DFT results

r2SCAN predicts that NdPaO4 [P4/mmm, No. 123] (remark: without LO-TO splitting) has a highest optical phonon frequency at Γ of 621 cm⁻¹.
r2SCAN predicts that Na5LiO2Se [P4/mmm, No. 123] (remark: without LO-TO splitting) has a highest optical phonon frequency at Γ of 802 cm⁻¹.
r2SCAN gives CsVTeO6 [C2, No. 5] (remark: without LO-TO splitting) a highest optical phonon frequency at Γ of 962 cm⁻¹.
r2SCAN gives NaPb2SbTe4 [C2/m, No. 12] (remark: without LO-TO splitting) a highest optical phonon frequency at Γ of 147 cm⁻¹.